amorphous In-Ga oxide (In:Ga = 1:2), Ga atom (neighbours O at 1.86, 1.92, 2.11 and 2.25 Å; H at 1.53 Å; nearest metal Ga at 2.85 Å; 1.53 Å from the defect) at an O vacancy holding two H (charge 0; as two H on metals; the missing O was bonded to 2 In and 1 Ga; nearest metals Ga at 1.9 Å, Ga at 2.7 Å, In at 2.9 Å, Ga at 3.2 Å and In at 3.3 Å); r²SCAN (remark: such values missed their lab check; a learned potential made the glass); quadrupole coupling C_Q of ⁷¹Ga: -42.9 MHz; field-gradient asymmetry η: 0.49
gallium zinc oxide (amorphous, 2 Ga per 1 Zn), Ga atom (bonded to 4 O; 3.32 Å from the defect) at an O vacancy holding one H (charge +1; as H on metal; the missing O was bonded to 3 Ga; nearest metals Ga at 1.6 Å, Ga at 2.7 Å, Ga at 3.2 Å, Ga at 3.4 Å and Zn at 3.4 Å); r²SCAN (remark: such values missed their lab check; a learned potential made the glass); quadrupole coupling C_Q of ⁷¹Ga: -28.6 MHz; field-gradient asymmetry η: 0.48
gallium zinc oxide (amorphous, 5 Ga per 1 Zn), Ga atom (bonded to 4 O at 1.84 to 1.88 Å), sample 5, generated by quenching, no defect introduced; r2SCAN with semicore states (remark: such values missed their lab check; a learned potential made the glass); quadrupole coupling C_Q of ⁷¹Ga: -12.4 MHz
amorphous In-Ga-Zn-O (In:Ga:Zn = 2:3:1), Ga atom (bonded to 4 O; to 5 O without the defect; 2.58 Å from the defect) at an O vacancy with one H 2.0 Å away (charge -1; as H on metal; the missing O was bonded to 1 In and 2 Ga; the metals nearest to the vacant site are In at 1.5 Å, Ga at 2.0 Å, Ga at 2.6 Å, Zn at 3.3 Å and Ga at 3.4 Å); r²SCAN (remark: such values missed their lab check; a learned potential made the glass; it may ionize in a larger cell; metals trap two of the electrons, and in HSE06 such forms are almost never as stable as charge +1); quadrupole coupling C_Q of ⁷¹Ga: 16.1 MHz; field-gradient asymmetry η: 0.55
amorphous In-Ga-Zn-O (In:Ga:Zn = 10:1:1), Ga atom (bonded to 4 O; 2.87 Å from the defect) at interstitial H (charge -1; as H on metal; nearest metals In at 1.9 Å, In at 2.2 Å, Ga at 2.9 Å, Zn at 2.9 Å and In at 3.1 Å); LAK on r2SCAN geometries (remark: such values missed their lab check; a learned potential made the glass; usually not the lowest form at this charge); quadrupole coupling C_Q of ⁷¹Ga: -17.3 MHz
amorphous In-Ga-Zn-O (In:Ga:Zn = 1:4:1), Ga atom (bonded to 5 O; 3.35 Å from the defect) at interstitial H (charge -1; as H on metal; nearest metals Ga at 1.7 Å, Zn at 1.8 Å, Ga at 2.8 Å, Ga at 3.0 Å and Ga at 3.1 Å); r²SCAN (remark: such values missed their lab check; a learned potential made the glass; usually not the lowest form at this charge); quadrupole coupling C_Q of ⁷¹Ga: 17.3 MHz; field-gradient asymmetry η: 0.74
amorphous InGaZnO4 (cooled at 3 K/ps), Ga atom (bonded to 4 O; 3.06 Å from the defect) at an O vacancy with one H 3.4 Å away (charge -1; as H on metal; the missing O was bonded to 2 Ga and 2 Zn; the metals nearest to the vacant site are Zn at 1.3 Å, Zn at 1.6 Å, Ga at 2.3 Å, In at 2.8 Å and Ga at 3.2 Å); HSE06 on r2SCAN geometries (remark: such values missed their lab check; a learned potential made the glass; it may ionize in a larger cell; metals trap two of the electrons, and in HSE06 such forms are almost never as stable as charge +1; the sign means little, as η is near 1); quadrupole coupling C_Q of ⁷¹Ga: -6.7 MHz
amorphous In-Ga oxide (In:Ga = 1:5), Ga atom (bonded to 5 O; to 4 O without the defect; 2.48 Å from the defect) at interstitial H (charge -1; as a hydroxyl; nearest metals Ga at 2.5 Å, Ga at 2.6 Å, Ga at 2.8 Å, Ga at 3.0 Å and Ga at 3.2 Å); HSE06 on r2SCAN geometries (remark: such values missed their lab check; a learned potential made the glass; metals trap two of the electrons, and in HSE06 such forms are almost never as stable as charge +1; includes a lasting rearrangement of the glass; the sign means little, as η is near 1); quadrupole coupling C_Q of ⁷¹Ga: -11.0 MHz
gallium zinc oxide (amorphous, 1 Ga per 1 Zn), Ga atom (bonded to 4 O; 2.44 Å from the defect) at an O vacancy (charge +2; the missing O was bonded to 2 Ga and 1 Zn; nearest metals Ga at 2.0 Å, Ga at 2.4 Å, Zn at 2.7 Å, Ga at 3.5 Å and Ga at 3.7 Å); HSE06 on r2SCAN geometries (remark: such values missed their lab check; a learned potential made the glass); quadrupole coupling C_Q of ⁷¹Ga: -12.7 MHz
amorphous In-Ga-Zn oxide (In:Ga:Zn = 1:2:1), Ga atom (bonded to 5 O; 3.71 Å from the defect) at an O vacancy holding one H (charge +1; as H on metal; the missing O was bonded to 1 In and 2 Zn; nearest metals Zn at 1.9 Å, In at 1.9 Å, Zn at 1.9 Å, Ga at 3.5 Å and Ga at 3.7 Å); HSE06 on r2SCAN geometries (remark: such values missed their lab check; a learned potential made the glass; includes a lasting rearrangement of the glass); quadrupole coupling C_Q of ⁷¹Ga: 16.7 MHz
amorphous In-Ga-Zn-O (In:Ga:Zn = 3:2:1), Ga atom (bonded to 4 O at 1.82 to 1.90 Å), sample 3, generated by quenching, no defect introduced; LAK on r2SCAN geometries (remark: such values missed their lab check; a learned potential made the glass); quadrupole coupling C_Q of ⁷¹Ga: -20.7 MHz
amorphous Ga2O3 (a-Ga2O3), Ga atom (bonded to 6 O at 1.90 to 2.18 Å), sample 8, generated by quenching, no defect introduced; r2SCAN with semicore states (remark: such values missed their lab check; a learned potential made the glass); quadrupole coupling C_Q of ⁷¹Ga: 18.8 MHz
amorphous In-Ga-Zn-O (In:Ga:Zn = 1:3:2), Ga atom (bonded to 4 O; 3.91 Å from the defect) at interstitial H (charge -1; as H on metal; nearest metals Zn at 1.8 Å, In at 2.0 Å, Zn at 2.0 Å, Ga at 3.1 Å and Zn at 3.6 Å); LAK on r2SCAN geometries (remark: such values missed their lab check; a learned potential made the glass; usually not the lowest form at this charge; includes a lasting rearrangement of the glass); quadrupole coupling C_Q of ⁷¹Ga: 16.9 MHz
amorphous Ga-Zn oxide (Ga:Zn = 1:2), Ga atom (bonded to 4 O; 3.98 Å from the defect) at an O vacancy (charge +2; the missing O was bonded to 4 Zn; nearest metals Zn at 1.9 Å, Zn at 2.1 Å, Zn at 2.4 Å, Zn at 3.0 Å and Zn at 3.3 Å); r²SCAN (remark: such values missed their lab check; a learned potential made the glass); quadrupole coupling C_Q of ⁷¹Ga: -11.3 MHz; field-gradient asymmetry η: 0.59
amorphous In-Ga-Zn-O (In:Ga:Zn = 1:3:6), Ga atom (bonded to 5 O; 3.46 Å from the defect) at an O vacancy (charge 0; the missing O was bonded to 4 Zn; nearest metals Zn at 1.6 Å, Zn at 1.8 Å, Zn at 1.9 Å, Zn at 2.6 Å and Ga at 3.5 Å); LAK on r2SCAN geometries (remark: such values missed their lab check; a learned potential made the glass); quadrupole coupling C_Q of ⁷¹Ga: -7.3 MHz
indium gallium oxide (amorphous, 1 In per 1 Ga), Ga atom (bonded to 4 O; 3.45 Å from the defect) at an O vacancy holding one H (charge +1; as H on metal; the missing O was bonded to 2 In and 2 Ga; nearest metals Ga at 2.1 Å, In at 2.2 Å, Ga at 2.4 Å, In at 2.9 Å and In at 3.4 Å); HSE06 on r2SCAN geometries (remark: such values missed their lab check; a learned potential made the glass; the structure isn't a minimum in HSE06); quadrupole coupling C_Q of ⁷¹Ga: -21.2 MHz
amorphous In-Ga-Zn-O (In:Ga:Zn = 3:1:1), Ga atom (bonded to 4 O; 3.98 Å from the defect) at interstitial H (charge -1; as H on metal; nearest metals Zn at 1.6 Å, In at 1.9 Å, In at 3.0 Å, In at 3.4 Å and In at 3.5 Å); HSE06 on r2SCAN geometries (remark: such values missed their lab check; a learned potential made the glass; usually not the lowest form at this charge); quadrupole coupling C_Q of ⁷¹Ga: 10.5 MHz
amorphous In-Ga oxide (In:Ga = 2:1), Ga atom (bonded to 4 O; 3.47 Å from the defect) at an O vacancy (charge +2; the missing O was bonded to 4 In; nearest metals In at 1.8 Å, In at 2.3 Å, In at 2.5 Å, In at 2.8 Å and Ga at 3.5 Å); r²SCAN (remark: such values missed their lab check; a learned potential made the glass; includes a lasting rearrangement of the glass); quadrupole coupling C_Q of ⁷¹Ga: -10.2 MHz; field-gradient asymmetry η: 0.83
amorphous In-Ga-Zn oxide (In:Ga:Zn = 2:1:3), Ga atom (bonded to 5 O; 2.99 Å from the defect) at an O vacancy (charge +2; the missing O was bonded to 2 In and 1 Zn; nearest metals In at 2.3 Å, In at 2.5 Å, Zn at 2.8 Å, Ga at 2.9 Å and Ga at 3.0 Å); LAK on r2SCAN geometries (remark: such values missed their lab check; a learned potential made the glass); quadrupole coupling C_Q of ⁷¹Ga: -14.1 MHz